DFT results

r²SCAN predicts that carbon on the oxygen site complexed with fluorine on the oxygen site (C_O–F_O) in monoclinic hafnium dioxide [P2₁/c, No. 14] (ground-state structure at each charge state q) (remark: the supercell may bias an open shell's anisotropy; not checked against measurements) has a lowest principal value of the elastic dipole (positive if it expands the crystal) (charge +2, Fermi level at the valence band top) of -1.6 eV, a middle principal value of the elastic dipole (positive if it expands the crystal) (charge +2, Fermi level at the valence band top) of 6.8 eV and a highest principal value of the elastic dipole (positive if it expands the crystal) (charge +2, Fermi level at the valence band top) of 8.8 eV.
HSE06 gives platinum at an interstitial site (Ptᵢ) in wurtzite aluminium nitride [P6₃mc, No. 186] (in the energetically most favorable arrangement on its migration route) (remark: not checked against measurements) a lowest principal value of the elastic dipole (positive if it expands the crystal) (charge 0) of 19.8 eV, a middle principal value of the elastic dipole (positive if it expands the crystal) (charge 0) of 20.4 eV and a highest principal value of the elastic dipole (positive if it expands the crystal) (charge 0) of 35.2 eV.
r²SCAN gives boron on the carbon site complexed with fluorine on the carbon site (B_C–F_C) in 4H-carborundum [P6₃mc, No. 186] (ground-state structure at each charge state q) (remark: not checked against measurements) a lowest principal value of the elastic dipole (positive if it expands the crystal) (charge +2, Fermi level at the valence band top) of 4.1 eV, a middle principal value of the elastic dipole (positive if it expands the crystal) (charge +2, Fermi level at the valence band top) of 17.2 eV and a highest principal value of the elastic dipole (positive if it expands the crystal) (charge +2, Fermi level at the valence band top) of 19.1 eV.
HSE06 gives hydrogen at an interstitial site complexed with oxygen at an interstitial site (Hᵢ–Oᵢ) in diamond cubic elemental silicon (ground-state structure at each charge state q) a lowest principal value of the elastic dipole (positive if it expands the crystal) (charge +1, Fermi level at the valence band top) of 6.0 eV, a middle principal value of the elastic dipole (positive if it expands the crystal) (charge +1, Fermi level at the valence band top) of 8.1 eV and a highest principal value of the elastic dipole (positive if it expands the crystal) (charge +1, Fermi level at the valence band top) of 17.0 eV.
GGA-PBEsol predicts that Zn on Al's site next to a vacancy of Al in α-Al2O3 [R-3c] (in the lowest form on its migration path) (remark: the pair may not be bound; a rival form or path lies close; not checked against measurements) has a lowest principal value of the elastic dipole (positive if it expands the crystal) (charge -4, Fermi level at the valence band top) of 3.8 eV, a middle principal value of the elastic dipole (positive if it expands the crystal) (charge -4, Fermi level at the valence band top) of 28.6 eV and a highest principal value of the elastic dipole (positive if it expands the crystal) (charge -4, Fermi level at the valence band top) of 31.0 eV.
HSE06 gives interstitial N next to interstitial N in wurtzite GaN [P63mc] (in its lowest form at each charge) (remark: not checked against measurements) a lowest principal value of the elastic dipole (positive if it expands the crystal) (charge +1, Fermi level at the valence band top) of 9.1 eV, a middle principal value of the elastic dipole (positive if it expands the crystal) (charge +1, Fermi level at the valence band top) of 19.7 eV and a highest principal value of the elastic dipole (positive if it expands the crystal) (charge +1, Fermi level at the valence band top) of 44.3 eV.
r²SCAN gives nickel on the zirconium site (Ni_Zr) in monoclinic zirconium oxide (ground-state structure at each charge state q) (remark: the supercell may bias an open shell's anisotropy; not checked against measurements) a lowest principal value of the elastic dipole (positive if it expands the crystal) (charge -2, Fermi level at the valence band top) of -5.0 eV, a middle principal value of the elastic dipole (positive if it expands the crystal) (charge -2, Fermi level at the valence band top) of -0.4 eV and a highest principal value of the elastic dipole (positive if it expands the crystal) (charge -2, Fermi level at the valence band top) of 6.9 eV.
HSE06 predicts that sulfur on the oxygen site (S_O) in indium gallium zinc oxide [P2/m, No. 10] (cation-ordered structure, lowest-energy configuration for each charge state) (remark: not checked against measurements) has a lowest principal value of the elastic dipole (positive if it expands the crystal) (charge 0) of 12.0 eV, a middle principal value of the elastic dipole (positive if it expands the crystal) (charge 0) of 12.5 eV and a highest principal value of the elastic dipole (positive if it expands the crystal) (charge 0) of 18.3 eV.
HSE06 predicts that boron on the silicon site (B_Si) in quartz (silicon(IV) oxide) [P3₂21, No. 154] (ground-state structure at each charge state q) (remark: the supercell may bias an open shell's anisotropy; not checked against measurements) has a lowest principal value of the elastic dipole (positive if it expands the crystal) (charge 0) of -3.7 eV, a middle principal value of the elastic dipole (positive if it expands the crystal) (charge 0) of -2.6 eV and a highest principal value of the elastic dipole (positive if it expands the crystal) (charge 0) of 2.7 eV.